hydroxylated wurtzite ZnO(0001) (5.6 bridging OH/nm²), C atom (bonded to 3 H and N; one of 4 alike) of intact adsorbed SiMe2(NMe2)2, coverage 0.92 per nm²
functional: r2SCAN on r2SCAN+rVV10 geometries
remark: the slab has an unscreened polarization field; a bond of the surface opens
initial-state Bader charge of C (no core hole): 0.25 e
Bader charge on C in the core-hole state, including the charge of the hole: -0.80 e
Bader electrons gained by the adsorbate upon core-hole creation (overestimates the charge transfer): 0.16
highest minus lowest initial-state C 1s core-level shift (CLS) among like atoms: 0.29 eV